DFT results

With MACE-MPA-0 (machine-learned potential), we obtain for PdS2 (P63/mmc) (remark: doubtful: it includes the strain energy of another functional's geometry) an energy relative to the Pbca phase of 225.7 meV atom⁻¹.
With PW91, we obtain for cadmium antimonide (CdSb) (F-43m) (remark: doubtful: it includes the strain energy of another functional's geometry) an energy relative to the Pbca phase of 215.3 meV atom⁻¹.
With PBE, we obtain for HfO2 (P42/nmc) an energy relative to the Pbca phase of 46.32 meV atom⁻¹.
Calculations on CdAs (F-43m) with LAK (remark: doubtful: it includes the strain energy of another functional's geometry) yield an energy relative to the Pbca phase of 306.5 meV atom⁻¹.
Calculations on anatase titanium dioxide (I41/amd) with PBE yield an energy relative to the Pbca phase of -14.96 meV atom⁻¹.
With LDA, we obtain for silver(II) fluoride (AgF2) (Fm-3m) (remark: doubtful: it includes the strain energy of another functional's geometry) an energy relative to the Pbca phase of 124.1 meV atom⁻¹.
With PBE, we obtain for alpha-tungsten trioxide (P4/nmm) an energy relative to the Pbca phase of 4.43 meV atom⁻¹.